Formula; System; Method; Remark; ¹⁷O quadrupole coupling constant (C_Q) [MHz]; η_Q
amorphous In-Zn-O with In:Zn = 2:1; "O atom (bonded to 3 In and 1 Zn; to 2 In and 2 Zn without the defect; 2.44 Å from the defect) at an O vacancy holding one H (charge +1; as H on metal; the missing O was bonded to 2 In and 2 Zn; nearest metals Zn at 1.8 Å, Zn at 2.0 Å, In at 2.1 Å, In at 3.0 Å and In at 3.7 Å)"; r2SCAN meta-GGA; "such values missed their lab check; a learned potential made the glass; includes a lasting rearrangement of the glass"; -2.46; 0.61